Simulation summary

SrYCuS₃ [P2₁/m] by HISS (remark: doubtful) -> hole conductivity effective mass (directional harmonic mean) 0.953 m₀
MnFe₂Ni (112̄0) [P3m1], 3.7 Å thick by r²SCAN+rVV10 -> theoretical energy gap 0.0 eV
ScInS₃ [Cc], Sb-for-S substitution (SbS) (next to 2 In and 1 Sc), 1-in-18 replacement by DD-r²SCANH -> theoretical largest gap near EF 1.625 eV, theoretical occupied-unoccupied gap 1.625 eV, total spin magnetic moment of the cell 1 μB, highest spin moment of any atom 0.366 μB
Sr₂CaIn₂As₄ (0 1 0) [C2/m], 8.5 Å thick by HSE06 hybrid DFT (remark: doubtful: it includes the strain energy of another functional's geometry) -> surface energy σ 0.8 J/m²
BaAu₂InSn [I4̄m2] by HSE06 hybrid DFT -> D(E) averaged from about 0.2 eV below to about 0.2 eV above EF 0.385 states/eV per atom
Fe₁₅Si [Pm3̄m], neutral Fe vacancy (VFe) (site 4 of 4), supercell size: 32 atoms by vdW-DF-cx -> D(E) averaged from about 0.4 eV below to about 0.4 eV above EF 0.983 states/eV per atom, spin polarization near the Fermi level -0.50 %, total spin magnetic moment of the cell 66 μB, highest spin moment of any atom 2.612 μB
GaSiTe₄ [I4̄], Zn-for-Ga substitution (ZnGa), 1-in-8 replacement by DFT-LDA -> D(E) averaged from about 0.4 eV below to about 0.4 eV above EF 0.619 states/eV per atom
U₄ReOsAl₆ (101̄0) [P3̄m1], 9.0 Å thick by DFT (PBEsol) -> D(E) averaged from about 0.2 eV below to about 0.2 eV above EF 1.552 states/eV per atom, spin polarization near the Fermi level 14.28 %, highest spin moment of any atom 0.951 μB
UNI [P4/nmm], sheet, 2-layer by HSE06+D3(BJ) -> ionization potential (IP) 4.8 eV
Nb₆RhAu [Pm3̄], Hf-for-Nb substitution (HfNb), 1-in-24 replacement by r²SCAN+SOC -> D(E) averaged from about 0.4 eV below to about 0.4 eV above EF 0.926 states/eV per atom
Y₃CoAl₃Sn₂ [P31m], neutral Al vacancy (VAl), supercell size: 27 atoms by DFT (PBEsol) -> mean outward relaxation of the nearest neighbours around the defect -0.007 angstrom, largest host-atom relaxation distance 0.196 angstrom
BaH₂O₇Cl₂ [C2/c], Br-for-Cl substitution (BrCl), 1-in-4 replacement by HSE06 hybrid DFT -> substitution energy E_sub 0.5 eV
SrPtTeO₆ [P312], neutral Sr self-interstitial (Srᵢ), 27-site supercell, all Δμ = 0 relative to the elemental phases by DFT (PBEsol) -> energy of formation -1.7 eV
Hf₆MnVN₂ [Amm2] by BEEF-vdW -> theoretical energy gap 0.0 eV
Sc₄PdZnGa₂ (112̄0) [R3̄m], 11.7 Å thick by DFT (PBEsol) -> work function φ 3.8 eV
Ca₄Cd₃AuZn₈ [Cm] by AM05 (remark: doubtful: it includes the strain energy of another functional's geometry) -> E_f -0.2 eV/atom
AlGaSiO₅ [Cmc2₁] by r²SCAN+D4 -> electron effective mass m* 0.42 m₀
ordered Sn₀.₅Si₀.₅ [P2₁] by r2SCAN meta-GGA -> theoretical energy gap 0.0 eV
In6N3PAs2 [P31m] by SevenNet-l3i5 (machine-learned potential) (remark: without LO-TO splitting) -> top zone-centre optical mode 417 1/cm
Zr4P3S [R-3m], Nb substituting for Zr (next to 6 P), 1 in 16 by DFT (PBEsol) (remark: doubtful: the cells may differ in a second way, such as a distortion that only some of them made, so their differences needn't come from the stated change) -> D(E) averaged from about 0.4 eV below to about 0.4 eV above EF 0.446 states/eV per atom
Ti₅Pd₃ [P4/mmm] by N12 (remark: doubtful: it includes the strain energy of another functional's geometry) -> E_f -0.4 eV/atom
TaW2MoSe8 [Cm], Te substituting for Se (site 8 of 8), 12.5% Te by r²SCAN+D3(BJ)-ATM -> D(E) averaged from about 0.4 eV below to about 0.4 eV above EF 0.240 states/eV per atom
ordered TaSnS₃.₅Se₀.₅ [P3m1], neutral Ta-on-Sn antisite defect (TaSn) (site 2 of 2), 48-site supercell, all Δμ = 0 relative to the elemental phases by SevenNet-l3i5 (machine-learned potential) (remark: doubtful: it includes the strain energy of another functional's geometry) -> energy of formation -2.2 eV
InGa3, (100) film, about 8 Å thick ({110} on the underlying tetragonal axes), with Pd for the outermost Ga by HSE06 hybrid DFT -> D(E) averaged from about 0.2 eV below to about 0.2 eV above EF 0.335 states/eV per atom